Ge<sub>2</sub>Sb<sub>2</sub>Se<sub>5</sub> (space group P-3m1) by r2SCAN + spin-orbit coupling (remark: The undoped crystal's own electrons and holes change the coefficient by 10 μV/K or more up to 10²⁰ per cm³ at 300 K, up to 10²⁰ at 600 K and up to 10²⁰ at 900 K, and the second set's often at heavier doping and lower temperature too. Those values, of which some even have their sign reversed, hang on the overlap, and on giving electrons and holes the same relaxation time. r2SCAN can close a real gap. HSE06 gives these bands no gap) => relaxation-time-normalized electrical conductivity of the undoped crystal parallel to the a axis at 300 K 11 ×10¹⁸ per Ω m s, relaxation-time-normalized electrical conductivity of the undoped crystal parallel to the a axis at 600 K 17 ×10¹⁸ per Ω m s, relaxation-time-normalized electrical conductivity of the undoped crystal parallel to the a axis at 900 K 22 ×10¹⁸ per Ω m s, undoped electrical conductivity over relaxation time along the c axis at 300 K 8.4 ×10¹⁸ per Ω m s, undoped electrical conductivity over relaxation time along the c axis at 600 K 11 ×10¹⁸ per Ω m s, undoped electrical conductivity over relaxation time along the c axis at 900 K 13 ×10¹⁸ per Ω m s
Cu2CdGeTe2S2 (space group C2) by r2SCAN + spin-orbit coupling (remark: The undoped crystal's own electrons and holes change the coefficient by 10 μV/K or more up to 10¹⁸ per cm³ at 600 K and up to 10¹⁹ at 900 K, and the second set's often at heavier doping and lower temperature too. Those values, of which some even have their sign reversed, hang on the gap, and on giving electrons and holes the same relaxation time. r2SCAN usually makes a gap too narrow. HSE06 gives these bands a gap of 0.97 eV) => conductivity-to-relaxation-time ratio (undoped, most conductive direction, 300 K) 0.00098 ×10¹⁸ per Ω m s, conductivity-to-relaxation-time ratio (undoped, most conductive direction, 600 K) 0.093 ×10¹⁸ per Ω m s, conductivity-to-relaxation-time ratio (undoped, most conductive direction, 900 K) 0.55 ×10¹⁸ per Ω m s, intrinsic conductivity per relaxation time σ/τ at 300 K along the second most conductive axis 0.00083 ×10¹⁸ per Ω m s, intrinsic conductivity per relaxation time σ/τ at 600 K along the second most conductive axis 0.085 ×10¹⁸ per Ω m s, intrinsic conductivity per relaxation time σ/τ at 900 K along the second most conductive axis 0.55 ×10¹⁸ per Ω m s
Li<sub>4</sub>Ba<sub>3</sub>Sb<sub>4</sub> (space group Immm) by HSE06 + spin-orbit coupling => undoped electrical conductivity over relaxation time at 300 K 1.7 ×10¹⁸ per Ω m s, undoped electrical conductivity over relaxation time at 600 K 5.2 ×10¹⁸ per Ω m s, undoped electrical conductivity over relaxation time at 900 K 9.3 ×10¹⁸ per Ω m s
Th<sub>2</sub>AlH<sub>4</sub> (space group I4/mcm) by HSE06 + spin-orbit coupling => undoped electrical conductivity over relaxation time at 300 K 260 ×10¹⁸ per Ω m s, undoped electrical conductivity over relaxation time at 600 K 260 ×10¹⁸ per Ω m s, undoped electrical conductivity over relaxation time at 900 K 260 ×10¹⁸ per Ω m s
Ag<sub>2</sub>CdSiTe<sub>2</sub>Se<sub>2</sub> (space group Fmm2) by r2SCAN + spin-orbit coupling (remark: The undoped crystal's own electrons and holes change the coefficient by 10 μV/K or more up to 10¹⁸ per cm³ at 600 K and up to 10¹⁹ at 900 K, and the second set's often at heavier doping and lower temperature too. Those values, of which some even have their sign reversed, hang on the gap, and on giving electrons and holes the same relaxation time. r2SCAN usually makes a gap too narrow. HSE06 gives these bands a gap of 0.91 eV) => undoped electrical conductivity over relaxation time along the c axis at 300 K 0.00019 ×10¹⁸ per Ω m s, undoped electrical conductivity over relaxation time along the c axis at 600 K 0.043 ×10¹⁸ per Ω m s, undoped electrical conductivity over relaxation time along the c axis at 900 K 0.32 ×10¹⁸ per Ω m s
NdZnAsO (space group P4/nmm) by HSE06 => relaxation-time-normalized electrical conductivity of the undoped crystal parallel to the a axis at 900 K 0.00076 ×10¹⁸ per Ω m s, undoped electrical conductivity over relaxation time along the c axis at 900 K 0.00010 ×10¹⁸ per Ω m s
BiSeI (space group Pnma) by HSE06 + spin-orbit coupling => undoped electrical conductivity over relaxation time at 900 K 0.0028 ×10¹⁸ per Ω m s
Hg2GeSe4 (space group I-4) by r2SCAN + spin-orbit coupling (remark: The undoped crystal's own electrons and holes change the coefficient by 10 μV/K or more up to 10¹⁹ per cm³ at 900 K, and the second set's often at heavier doping and lower temperature too. Those values hang on the gap, and on giving electrons and holes the same relaxation time. r2SCAN usually makes a gap too narrow. HSE06 gives these bands a gap of 1.14 eV) => relaxation-time-normalized electrical conductivity of the undoped crystal parallel to the a axis at 600 K 0.0041 ×10¹⁸ per Ω m s, relaxation-time-normalized electrical conductivity of the undoped crystal parallel to the a axis at 900 K 0.080 ×10¹⁸ per Ω m s, undoped electrical conductivity over relaxation time along the c axis at 600 K 0.0036 ×10¹⁸ per Ω m s, undoped electrical conductivity over relaxation time along the c axis at 900 K 0.069 ×10¹⁸ per Ω m s